ωB97M-V/SMD//B3LYP-D4 run on wet-etch step in which aqueous HF2⁻ breaks the W-O bond of the WO3 cluster model WO2(OH)-OWO2OH, with 3 extra explicit water molecules and 1 M etchant, route where the new group first attaches to the metal (remark: this method missed its lab check; includes the metal's uptake of water; the metal may hold too few waters; forms with a further bridge, which can be much lower, were left out) finished: relative electronic energy of the pre-reactive complex (separated reactants set to zero) = -127.9 kJ mol⁻¹, electronic energy of the first intermediate (bond intact, new non-water ligand on the metal) relative to the separated reactants = -174.5 kJ mol⁻¹, TS2 electronic energy relative to the reactant asymptote, W-F formation with H transfer = -138.8 kJ mol⁻¹, electronic energy, with respect to the isolated reactants, of the second intermediate with the bond unbroken and a new group other than H2O bound to the metal centre = -198.8 kJ mol⁻¹, ΔEel of the W–O bond-breaking transition state TS3 vs. separated reactants = -136.3 kJ mol⁻¹
r2SCAN+rVV10//rev-vdW-DF2 run on reaction AlCl2I* → AlClI* + Cl* on Al-terminated D023-ZrAl3(110) (remark: the same calculation in rev-vdW-DF2 missed its lab check) finished: Ea from the adsorbed reactant = 0.14 eV, transition-state energy relative to the gas-phase reactant = -2.32 eV